Computed values

PBEsol gives MgLa<sub>2</sub>TiO<sub>6</sub> in R-3 a theoretical smallest direct gap of 3.350 eV.